crystal  space group  method  plasma frequency [eV]  rms Fermi velocity [×10⁵ m/s]  resistivity times mean free path [×10⁻¹⁶ Ω m²]  lowest plasma frequency [eV]  highest plasma frequency [eV]  resistivity times mean free path along best axis [×10⁻¹⁶ Ω m²]
orthorhombic GeS  Amm2  r²SCAN+rVV10  1.37  5.51  150  1.27  1.50  132
tetragonal Al2Cu4MgSc  P4/mmm  r2SCAN meta-GGA  4.85  6.61  15.1  4.25  5.13  13.7
monoclinic In2Ag3Ca  C2/m  r2SCAN meta-GGA  4.68  7.31  17.6  3.55  5.35  13.4
orthorhombic AlAuTb  Pnma  r2SCAN meta-GGA  3.43  4.23  19.0  2.62  4.48  11.0